{"formula": "the reaction CH3CH(CH3)OH* → CH3CH(CH3)O* + H* on Mo(110) precovered with 1.7 PhEt per nm²", "case": "1.75 nm² cell, PhEt: ethylbenzene", "xc": "rev-vdW-DF2", "remark": "this method missed its lab check on clean surfaces' barriers; the search may have missed a lower arrangement of the layer; any barrier to entering the layer is left out", "energy of the transition state relative to the gas-phase reactant [eV]": -0.57}
{"formula": "the reaction Rh(cod)(Cp)* → Rh(cyclo[CCH2CH2CHCHCH2CH2CH])(Cp)* + H* on Rh(211) precovered with 7.9 NH per nm²", "case": "1.78 nm² cell, cod: 1,5-cyclooctadiene", "xc": "RPBE//rev-vdW-DF2", "energy of the transition state relative to the gas-phase reactant [eV]": 2.39}
{"formula": "reaction Ru(C6H6)(chd)* → Ru(cyclo[CH2CHCHCHCHCH])(C6H6)* + H* on Ru(10-15) precovered with 1.2 chd per nm²", "case": "1.69 nm² cell, chd: 1,3-cyclohexadiene", "xc": "r2SCAN+rVV10//rev-vdW-DF2", "remark": "the same calculation in rev-vdW-DF2 missed its lab check on clean surfaces' barriers; DFT didn't follow the whole path", "energy of the transition state relative to the gas-phase reactant [eV]": -3.35}
{"formula": "CH3CH(CH3)OH* → CH3C(CH3)OH* + H* on Ir(111) precovered with 7.8 CO/nm²", "case": "1.03 nm² surface supercell", "xc": "rev-vdW-DF2", "remark": "this method missed its lab check on clean surfaces' barriers; the barrier may be too high, as the path starts above the reactants' lowest state; the layer rearranges into a higher form than its reference, and a lower one may exist; the barrier may be too low, as DFT didn't follow the whole path; any barrier to entering the layer is left out", "energy of the transition state relative to the gas-phase reactant [eV]": 0.18}